Simulation summary

[r2SCAN0] MgCd5S2Te4 (Cm): theoretical maximum gap around the Fermi energy = 2.115 eV, theoretical HOMO-LUMO energy gap ΔEHL = 2.115 eV
[DFT (r2SCAN)] Pb4AsI5 (P-1), neutral Pb-on-I antisite (site 1 of 3), 30-atom cell (remark: doubtful): cell spin magnetic moment = 1 μ_B, largest atomic spin magnetic moment = 0.407 μ_B
[SevenNet-l3i5+D3(BJ) (machine-learned potential)] InTe (R-3m), freestanding sheet, 2L: cleavage energy Ecl = 0.27 J m⁻²
[rVV10] HfS3 (P2_1/m), S-site Co (site 1 of 3), on 1 of 24 sublattice sites: cell spin magnetic moment = 1 μ_B, largest atomic spin magnetic moment = 1.056 μ_B
[HSE06+D3(BJ)] TaSn4Se10 (P-3m1), Te substituting for Se (site 2 of 5), 1 in 30 (remark: doubtful): near-Fermi-level density of states (DOS, window half-width ≈ 0.4 eV) = 0.148 states/eV per atom
[DFT-PBEsol] InCrBF6 (P1): ΔEf = -2.32 eV/atom
[hybrid DFT (HSE06)] MgTiRh4Zn2 (P4/mmm), Zn-site Cd (site 1 of 2), on 1 of 8 sublattice sites: substitutional energy = 1.18 eV
[hybrid DFT (HSE06)] LaPt2ZnSi (P4/nmm), neutral vacancy on the La sublattice, 30-atom simulation cell: near-Fermi-level density of states (DOS, window half-width ≈ 0.4 eV) = 0.497 states/eV per atom
[r2SCAN+SOC] LaRhIn (P31m), neutral In vacancy, 27-atom cell: near-Fermi-level density of states (DOS, window half-width ≈ 0.4 eV) = 0.698 states/eV per atom
[DFT (r2SCAN)] MnP-type PdSi (Pnma), Pd-site In, on 1 of 16 sublattice sites: substitutional energy = 3.10 eV
[r2SCAN+D3(BJ)] TaMo3S4Se4 (P1), P substituting for Se (site 3 of 4), 1 in 8: lattice constant a = 3.282 angstrom, b = 5.682 angstrom, unit-cell edge length c = 12.91 angstrom, doped-site bond distance d_avg, averaged over the 3 nearest neighbours = 2.405 angstrom, relative change in volume per atom = -1.210 %
[DFT (r2SCAN)] Li2US3 (C2/m), neutral vacancy on the Li sublattice (site 2 of 3), 36-atom supercell, elemental reference states (remark: doubtful: it includes the strain energy of another functional's geometry): formation energy E_f = 2.39 eV
[r2SCAN+rVV10] Sc3Ir2Co (Cmmm) (remark: doubtful: it includes the strain energy of another functional's geometry): ΔEf = -0.88 eV/atom
[hybrid DFT (HSE06)] HfPdAs (P-62m), (10-10) surface plane, 17.2 Å thick film (remark: doubtful: it includes the strain energy of another functional's geometry): specific surface energy = 1.61 J m⁻²
[DFT-PBEsol] Ta6VRu (I4/mmm): near-Fermi-level density of states (DOS, window half-width ≈ 0.4 eV) = 0.956 states/eV per atom
[DFT (r2SCAN)] HfNb2VC4 (I4/mmm): near-Fermi-level density of states (DOS, window half-width ≈ 0.2 eV) = 0.376 states/eV per atom
[hybrid DFT (HSE06)] LaAu2, (110) film, about 8 Å thick: theoretical VBM–CBM gap = 0.00 eV
[DFT-PBEsol] ordered Hf0.25Ti0.75MoC2 (P-1), C-site N (site 2 of 3), on 1 of 24 sublattice sites: near-Fermi-level density of states (DOS, window half-width ≈ 0.4 eV) = 0.314 states/eV per atom
[DFT (r2SCAN)] ScGeO (P4/nmm), (100) surface plane, 7.4 Å thick film: near-Fermi-level density of states (DOS, window half-width ≈ 0.2 eV) = 0.293 states/eV per atom
[HSE06+D3(BJ)] ZnSb2Te (R3m): theoretical maximum gap around the Fermi energy = 0.333 eV, theoretical HOMO-LUMO energy gap ΔEHL = 0.333 eV
[DFT (r2SCAN)] Ba2PdCuAl6 (R-3m), Ba-site Sr, on 1 of 8 sublattice sites: lattice constant a = 6.624 angstrom, unit-cell edge length c = 17.85 angstrom, doped-site bond distance d_avg, averaged over the 22 nearest neighbours = 3.802 angstrom, relative change in volume per atom = -0.683 %
[DFT-PBEsol] Gd2Si2O7 (P2_1/c), (010) surface plane, 5.5 Å thick film: average nearest-neighbor distance ⟨dNN⟩ = 1.737 angstrom, distance between the top and bottom atomic planes of the slab = 4.207 angstrom, minimum atomic pair distance r_min = 1.621 angstrom
[PET-MAD-S 1.6 (machine-learned potential)] Mg3Rh3Bi (R-3m), Bi-site As, on 1 of 4 sublattice sites: substitutional energy = -0.71 eV
[DFT (r2SCAN)] InVO4-V, In-site Hg, on 1 of 4 sublattice sites: cell spin magnetic moment = 1 μ_B, largest atomic spin magnetic moment = 0.154 μ_B